Computed values

compound; symmetry; case; functional; result
Ga₃Pd₅; Pbam, orthorhombic; neutral vacant palladium site (Va(Pd)), site 4h at 0.19 0.6 0.5, Pd-rich; DFT-r2SCAN; "unrelaxed defect formation energy 1.49 eV; change in net magnetisation 0.0 μB"
Ir₂Ti₂La(101) slab; I4/mmm, tetragonal; terminated by half a layer of La, with Ti beneath; DFT-r2SCAN; Δz of surface La (positive away from the slab center) -0.36 Å